Calculated properties

Calculations on MoO2Cl2 adsorbed on a full inhibitor layer of trimethoxy(phenyl)silane (bound by SiPh(OMe)3 + H* → SiC8H11O2* + CH4O; 2.1 per nm²), less one molecule per cell, on amorphous SiO2 surface with an OH density of 4.1 nm⁻² (simulation cell cross-section 1.45 nm²) with rev-vdW-DF2//r2SCAN+rVV10 (remark: not checked against measurements; one patch of a glass that a learned potential made; the reference layer relaxed to a lower form; the slab has a lower form) yield an adsorption energy for molecular (undissociated) adsorption, negative if favorable of -0.80 eV.